According to PBEsol, Ru₅W (No. 189) has an elastic stiffness c33 of 689.8 GPa, an elastic stiffness c44 of 199.0 GPa, an intraband plasma frequency ωp (isotropic average) of 5.487 eV, an in-plane Drude plasma frequency of 5.699 eV, a ρ0λ averaged over transport directions of 8.247 10⁻¹⁶ Ω m² and a bulk resistivity × MFP, basal plane of 7.756 10⁻¹⁶ Ω m².